Calculated properties

When TaV3O8 in Cmmm is calculated with PET-OMat-S (machine-learned potential), the wavenumber of the lowest-lying optical phonon at the Brillouin zone centre (negative if imaginary) is 66.87 cm⁻¹.

When Ge1 Na2 O4 Pt1 in P-3m1 is calculated with PET-OMat-S (machine-learned potential), the wavenumber of the lowest-lying optical phonon at the Brillouin zone centre (negative if imaginary) is -97.68 cm⁻¹.

When C3 Hf1 Si2 in P3m1 is calculated with SevenNet-l3i5 (machine-learned potential), the wavenumber of the lowest-lying optical phonon at the Brillouin zone centre (negative if imaginary) is 70.84 cm⁻¹.

When Bi1 In1 Pt2 Y1 in P4/nmm is calculated with PET-MAD-S 1.6 (machine-learned potential) (remark: doubtful: it relaxed to a cell whose proportions differ from the given one's by over 8%), the wavenumber of the lowest-lying optical phonon at the Brillouin zone centre (negative if imaginary) is -36.14 cm⁻¹.

When TiP-type zirconium monoarsenide in P63/mmc is calculated with r2SCAN meta-GGA, the wavenumber of the lowest-lying optical phonon at the Brillouin zone centre (negative if imaginary) is 93.05 cm⁻¹.

When C6 Ge1 Sn1 in P-42m is calculated with PET-OMat-S (machine-learned potential), the wavenumber of the lowest-lying optical phonon at the Brillouin zone centre (negative if imaginary) is 186.8 cm⁻¹.

We ran DFT (PBEsol) on Mo1 W1 in R-3m and found that its wavenumber of the lowest-lying optical phonon at the Brillouin zone centre (negative if imaginary) is 134.2 cm⁻¹.

We ran r2SCAN meta-GGA on a freestanding sheet of titanium(IV) sulfide (constrained to the TiSe2 lattice) (remark: doubtful) and found that its wavenumber of the lowest-lying optical phonon at the Brillouin zone centre (negative if imaginary) is 84.83 cm⁻¹.

When Hg1 S2 Zn1 in P3m1 (-3% [11-20] uniaxial strain) is calculated with SevenNet-l3i5 (machine-learned potential), the wavenumber of the lowest-lying optical phonon at the Brillouin zone centre (negative if imaginary) is 43.26 cm⁻¹.

We ran DFT (PBEsol) on Sb2Ga2P3As in Pm and found that its wavenumber of the lowest-lying optical phonon at the Brillouin zone centre (negative if imaginary) is 42.49 cm⁻¹.

We ran PET-OMat-S (machine-learned potential) on Co1 Fe1 Pt1 in P3m1 and found that its wavenumber of the lowest-lying optical phonon at the Brillouin zone centre (negative if imaginary) is 68.59 cm⁻¹.

We ran MACE-MPA-0 (machine-learned potential) on ZnCr2O4 in Fd-3m (+1.2% biaxial strain in the (001) plane) (remark: not the ground state) and found that its wavenumber of the lowest-lying optical phonon at the Brillouin zone centre (negative if imaginary) is 150.2 cm⁻¹.